First-principles data

MS0 gives MgLaNi2P2 in P-3m1 (-1.5% biaxial strain in the (11-20) plane) a cell volume per atom of 15.5 Å3/atom.
HSE06 gives SiGe in P-6m2, No. 187 (under an applied pressure of 1.5 GPa) a theoretical lowest direct band-gap energy E_dir of 1.221 eV.
r2SCAN+rVV10 gives PbRaSO6 in P312, No. 149 a cell volume per atom of 15.1 Å3/atom.
HSE06 gives GaAl3N2Bi2 in Cmm2 (on the lattice of GaAl3N2Sb2) (remark: without LO-TO splitting) a maximum zone-center phonon frequency (no LO-TO splitting) of 787 cm⁻¹.